{"compound": "an extra He atom in amorphous TiN", "system": "mean over cells, at the most stable site", "method": "r²SCAN", "remark": "a learned potential made the glass", "minimum He–host separation [Å]": 2.21, "nearest-neighbour count of He": 6.5}